Calculated properties

Calculations on AgAu6Zn5 intermetallic (Cmmm) with r²SCAN yield a maximum ρλ over the transport axes of 10.7 ×10⁻¹⁶ Ω m².

With r²SCAN+rVV10, we obtain for Sb4Te3Se3 (Cm) a compression modulus of 32 GPa.

Calculations on Zr2CoAl3 intermetallic (R-3m) with r²SCAN yield a V/N of 16.7 Å³/atom.

With r²SCAN, we obtain for RuIr2 intermetallic (I4/mmm) a color coordinate L* of 89, an a* of 1, a CIELAB b* (+ yellow, − blue) of 0.00 and a CIELAB chroma C* of 1.

With r²SCAN, we obtain for NiAuZn4 intermetallic (C2/m) a ratio of absorption cross-section to particle volume for a small sphere suspended in water at wavelengths of 400 to 700 nm of 14 μm²/μm³ and a ratio of absorption cross-section to particle volume for a small sphere suspended in water at wavelengths of 700 to 1350 nm of 4.6 μm²/μm³.

Calculations on Ta2GaC (tantalum gallium carbide) (R3m) with r²SCAN yield a shear modulus of elasticity of 124 GPa, a Young's modulus of elasticity of 312 GPa, a Poisson's ratio σ of 0.26, a density ρ of 13 g/cc, a B of 212 GPa and an elastic anisotropy (universal index) of 0.26. When Ta2GaC (P63/mmc) is measured, the density is 13.05 g/cm³ (theoretical density from lattice parameters).

With r²SCAN shifted to the HSE06 gap, we obtain for CaAl2B28 (P1) a theoretical absorption threshold measured from the band-gap energy of 0.49 eV, a direct absorption edge (α = 10 μm⁻¹) of 3.33 eV, an absorption coefficient at 589 nm from direct transitions of 4.2 per μm and an ideal solar cell efficiency for a 0.5 μm thick absorber with direct absorption only of 20.1 %.

With r²SCAN+rVV10 shifted to the HSE06 gap, we obtain for CsPbI2F (P4/mmm) a no(589 nm) of 2.63 and a refractive index for 589 nm light polarised parallel to the c-axis of 1.87.

Calculations on PdInIrO6 (palladium indium iridium oxide) (P-31c) with r²SCAN yield a Pd 4d partial density of states at the Fermi level per eV per Pd atom of 0.11, an In 5s partial density of states at the Fermi level per eV per In atom of 0.008, an In 5p partial density of states at the Fermi level per eV per In atom of 0.018, an Ir 5d partial density of states at the Fermi level per eV per Ir atom of 1.04 and an O 2p partial density of states at the Fermi level per eV per O atom of 0.18.

With HSE, we obtain for CuRhTe4 (P2/m) a theoretical Eg^SOC of 0.00 eV.

Calculations on Rb2Bi2PaS6 (rubidium bismuth protactinium sulfide) (C2/m) with r²SCAN+rVV10 yield a conduction-band effective mass at 2° from the a axis of 0.72 m0, a me*[010] of 1.1 m0 and an effective electron mass at 2° to the ab-plane normal of 29 m0.

With r²SCAN, we obtain for Sc2AgAl (Fm-3m) a Sc 3d partial density of states at the Fermi level per eV per Sc atom of 0.89, an Ag 4d partial density of states at the Fermi level per eV per Ag atom of 0.090 and an Al 3p partial density of states at the Fermi level per eV per Al atom of 0.19.

Calculations on Cs2OsCl2F4 (Fmmm) with r²SCAN+rVV10 shifted to the HSE06 gap yield a refractive index extrapolated to infinite wavelength of 1.70, an ε∞ of 2.89, a n at 589 nm of 1.73, a static electronic birefringence of 0.163, a birefringence at a wavelength of 589 nm of 0.186 and a direct absorption edge (α = 1 μm⁻¹) of 3.32 eV.

Calculations on SrMg5Ge2 (strontium magnesium germanide) (Immm) with r²SCAN yield a shortest Mg–Ge distance of 2.74 Å and a shortest Sr–Ge distance of 3.37 Å.

Calculations on EuBr2·6H2O (P321) with r²SCAN+rVV10 yield a me* (∥ ab) of 0.44 m0 and an effective mass of electrons along the crystallographic c axis of 0.45 m0.

With r²SCAN, we obtain for FeNi2Zn intermetallic (Pmmm) a per-atom electron population of the occupied Fe(3d) states of 6.6, an iron 3d band centre (filled states only, Fermi level at zero) of -3.39 eV, a per-atom electron population of the occupied Ni(3d) states of 8.9, a nickel 3d band centre (filled states only, Fermi level at zero) of -2.26 eV, a per-atom electron population of the occupied Zn(3d) states of 10 and a zinc 3d band centre (filled states only, Fermi level at zero) of -7.60 eV.